First-principles data

orthorhombic Ta6V2Pd in No. 71 by r2SCAN → mean distance from V to its 8 nearest neighbours 2.746 Å
Nb3VS12 in P1 by rev-vdW-DF2 → mean distance from V to its 8 nearest neighbours 2.486 Å
monoclinic VFe5S8 in No. 6 by r2SCAN → mean distance from V to its 8 nearest neighbours 2.489 Å, mean distance from Fe to its 8 nearest neighbours 2.403 Å